Calculated properties

* amorphous InGaZnO4 cooled from the melt at 270 K/ps, O atom (bonded to 3 In; 1.56 Å from the defect) at interstitial H (charge +1; as a hydroxyl; nearest metals Zn at 2.4 Å, In at 2.6 Å, Ga at 2.6 Å, In at 2.8 Å and In at 2.9 Å): HSE06 on r²SCAN geometries (remark: such values missed their lab check; a learned potential made the glass) electric quadrupole coupling constant C_Q of the O-17 nucleus 4.79 MHz